Simulation summary

We ran hybrid DFT (HSE06) on the Nb_Ta defect in Ta6GaSb (tantalum gallium antimonide) (Pm-3, #200) (1 in every 24 substituted) and found that its density of electronic states g(E) within roughly 0.4 eV on either side of the Fermi level is 0.794 states/eV per atom.
We ran DFT-PBEsol on Pd5CuSe8 (palladium copper selenide) (I-4m2, #119) and found that its density of electronic states g(E) within roughly 0.4 eV on either side of the Fermi level is 0.494 states/eV per atom.
When the Ir_Os defect in UOs3B2 (uranium osmium boride) (P6/mmm, #191) (16.7% Ir-doped) is calculated with hybrid DFT (HSE06), the density of electronic states g(E) within roughly 0.4 eV on either side of the Fermi level is 0.324 states/eV per atom, the degree of spin polarisation around EF is 30.04 %, the net μ_spin per cell is 2.863 μ_B and the largest on-site spin moment is 1.747 μ_B.
We ran hybrid DFT (HSE06) on the Gd_La defect (site 1 of 2) in CaLa5S8 (calcium lanthanum sulfide) (I-4, #82) (1 in every 10 substituted) (remark: doubtful: the cells may be in different spin or electronic states, so their differences needn't come from the stated change) and found that its density of electronic states g(E) within roughly 0.4 eV on either side of the Fermi level is 0.215 states/eV per atom.
We ran DFT-PBEsol on the Va_Pd⁰ defect (4-fold site) in Sr2PtPd3Si4 (strontium platinum palladium silicide) (C222, #21) (30 atoms per supercell) and found that its density of electronic states g(E) within roughly 0.4 eV on either side of the Fermi level is 0.462 states/eV per atom.
We ran DFT-PBEsol on the Al_Ga defect in GaB4P5 (R3m, #160) (1 in every 4 substituted) and found that its density of electronic states g(E) within roughly 0.4 eV on either side of the Fermi level is 0.107 states/eV per atom.
We ran r²SCAN+rVV10 on intermetallic Fe3Ni5 (Cmmm, #65) and found that its density of electronic states g(E) within roughly 0.4 eV on either side of the Fermi level is 0.633 states/eV per atom, its degree of spin polarisation around EF is -57.36 % and its largest on-site spin moment is 3.107 μ_B.
When the La_i⁰ defect in intermetallic La3Ru2Sn7 (P2/m, #10) (24 atoms per supercell) is calculated with hybrid DFT (HSE06), the density of electronic states g(E) within roughly 0.4 eV on either side of the Fermi level is 0.432 states/eV per atom.
When intermetallic Au7Ag3 (C2/m, #12) is calculated with r²SCAN+SOC, the density of electronic states g(E) within roughly 0.4 eV on either side of the Fermi level is 0.266 states/eV per atom.
When the As_Al⁰ defect (next to 6 As) in Al2PAs (R-3m, #166) (32 atoms per supercell) is calculated with DFT (LDA), the density of electronic states g(E) within roughly 0.4 eV on either side of the Fermi level is 0.312 states/eV per atom.
When Al substituting for Ga in Hf2Mn3Ga (P63/mmc) (1 in 6) is calculated with DFT-PBEsol, the density of electronic states g(E) within roughly 0.4 eV on either side of the Fermi level is 1.007 states/eV per atom.
When intermetallic Sr2AgSn5 (I4mm, #107) is calculated with rev-vdW-DF2, the density of electronic states g(E) within roughly 0.4 eV on either side of the Fermi level is 0.410 states/eV per atom.